Calculated properties

[rVV10] NbVO5 in Pmn2_1 (remark: doubtful: the cell and its end members may not have kept one structure): mixing enthalpy with respect to Pmmn V2O5 and Pmmn Nb2O5 = 20.39 meV/atom